Simulation summary

Compound; Symmetry; Functional; WF [eV]
intermetallic Y2Cu2Ag (111) surface; Cmmm, #65; r2SCAN meta-GGA; 3.49